PBE+U run on PbCoF4 [I4/mcm] finished: maximum local spin moment = 2.790 μB
HSE06 run on WMoSe2Te2 [P3m1], ε_biax = +1.5% in the (0001) plane finished: calculated minimum direct band gap = 1.448 eV
HSE06@PBE run on Mg2SO [P4/mmm], ε_biax = +0.5% in the (001) plane finished: calculated minimum direct band gap = 4.588 eV
LDA run on HfTi3Si4 [Pmn2_1], ε_biax = -0.5% in the (001) plane finished: total energy per atom referenced to zero strain = 0.919 meV/atom, half-trace of the in-plane stress tensor (compression negative) = -1.826 GPa